First-principles data

| crystal | space group | theory | result |
|---|---|---|---|
| La4O4Te3 | Amm2 | DFT-r2SCAN | 5d orbital population per La atom (occupied states) 1.3; VBM-referenced center of mass of the occupied La 5d partial DOS -3.81 eV; 4f orbital population per La atom (occupied states) 0.2; VBM-referenced center of mass of the occupied La 4f partial DOS -3.03 eV; 2p orbital population per O atom (occupied states) 4.7; VBM-referenced center of mass of the occupied O 2p partial DOS -3.81 eV |
| Mg4In15Sn | P4/mmm | DFT-r2SCAN | nearest-neighbour spacing d(In–In) 3.25 Å; first-neighbor distance r(In–Sn) 3.25 Å; first-neighbor distance r(Mg–In) 3.25 Å |
| Ba8RuAg2 | C2/m | r²SCAN+rVV10 | average QTAIM atomic volume of Ba 50.3 Å^3; average QTAIM atomic volume of Ru 40.6 Å^3; average QTAIM atomic volume of Ag 44.6 Å^3 |
| GaMo4S8 | R3m | DFT-r2SCAN | effective valence band density of states (300 K) 3.4e+20 per cm³; separation of the two highest valence bands in the VBM spin channel 0.03 eV; splitting between the highest spin-up and highest spin-down valence states 0.09 eV |
| CaMnPd6 | P4/mmm | DFT-r2SCAN | Fermi-level DOS projected onto Ca 3d orbitals (per eV per Ca atom) 0.20; Fermi-level DOS projected onto Mn 3d orbitals (per eV per Mn atom) 0.21; Fermi-level DOS projected onto Pd 4d orbitals (per eV per Pd atom) 0.80 |
| SrAu2Al | Pnma | DFT-r2SCAN | electric field gradient (EFG) Vzz at strontium nuclei -1.45 ×10²¹ V/m²; asymmetry parameter of the electric field gradient at Sr 0.05; Sr quadrupolar coupling constant CQ (absolute value) 10.7 MHz; position of the highest-frequency peak in the strontium NQR spectrum 1.78 MHz; electric field gradient (EFG) Vzz at aluminum nuclei 1.37 ×10²¹ V/m²; asymmetry parameter of the electric field gradient at Al 0.28 |
| Sc5Cr2C7 | Cmmm | DFT-r2SCAN | log-log slope of magnetic moment versus volume 4.85; hydrostatic bulk modulus 153 GPa |
| Mn2Au8In | C2/m | DFT-r2SCAN | largest local spin moment inside an integration sphere 4.27 Bohr magnetons |
| Fe2Ni | Cmcm | r²SCAN with spin–orbit coupling | Ni orbital magnetic moment (spin quantization axis along b) 0.049 Bohr magnetons; orbital moment μL of Ni for spins parallel to the c axis 0.048 Bohr magnetons |
| ScZrGa | P63/mmc | DFT-r2SCAN | imaginary dielectric function ε2 (interband only) at 0.5 eV 40; imaginary dielectric function ε2 (interband only) at 0.75 eV 51; imaginary dielectric function ε2 (interband only) at 1 eV 44; imaginary dielectric function ε2 (interband only) at 1.25 eV 24; imaginary dielectric function ε2 (interband only) at 1.5 eV 21; imaginary dielectric function ε2 (interband only) at 2 eV 17 |
| Tm2GeAt2 | P-3m1 | r²SCAN+rVV10 | effective mass of electrons 0.34 m_e |
| KPu3Cl8 | Pm-3m | r²SCAN+rVV10 | net magnetization 1.42 μB/atom |
| Rb2In2As2O | C2/m | r²SCAN+rVV10 | first-neighbor distance r(In–O) 2.08 Å; first-neighbor distance r(In–As) 2.67 Å; first-neighbor distance r(Rb–O) 3.05 Å |
| Ti2V2W3 | R-3m | DFT-r2SCAN | volume per atom 15.4 A^3/atom |
| SrCoTeO6 | C2 | r²SCAN+U | incompressibility 110 GPa |
| Y-cesium tin iodide | - | r²SCAN with spin–orbit coupling | valence-band spin-splitting energy 0.00 meV; coefficient α of the SOC-induced valence-band spin splitting 0.00 eV Å; conduction-electron spin splitting 0.00 meV; spin-splitting strength α in the conduction band 0.00 eV Å |
| Sm2Ru3Sn5 | I-43m | DFT-r2SCAN | first-neighbor distance r(Ru–Sn) 2.71 Å; first-neighbor distance r(Sm–Sn) 3.03 Å |
| Ba3Sn2Ge2 | Immm | DFT-r2SCAN | N(EF) with SOC 0.58 per eV per atom |
| Zr3Ir4Ge2Si2 | Immm | DFT-r2SCAN | imaginary dielectric function ε2 (interband only) at 0.5 eV 41; imaginary dielectric function ε2 (interband only) at 0.75 eV 21; imaginary dielectric function ε2 (interband only) at 1 eV 15; imaginary dielectric function ε2 (interband only) at 1.25 eV 18; imaginary dielectric function ε2 (interband only) at 1.5 eV 22; imaginary dielectric function ε2 (interband only) at 2 eV 19 |
| TmCuW2O8 | P2/c | DFT-r2SCAN | bulk-to-shear modulus ratio 2.73; longitudinal speed of sound 4.51 km/s; shear sound velocity 2.24 km/s; average speed of sound 2.51 km/s; ΘD 327 K; minimum lattice thermal conductivity κ_min 0.96 W/m-K |
| Nb2InC (niobium indium carbide) | R3m | DFT-r2SCAN | C_abs/V of a small sphere in water (400–700 nm) 12 μm²/μm³; C_abs/V of a small sphere in water (700–1350 nm) 4.7 μm²/μm³ |
| Tl3Bi3ZrSe8 | R-3m | r²SCAN+rVV10 | theoretical energy gap 0.85 eV |
| Rb2PuO2F4 | C2/m | r²SCAN+U | theoretical energy gap 2.34 eV |
| Zr3TiN | C2/m | DFT-r2SCAN | ρ 6.04 g/cm³ |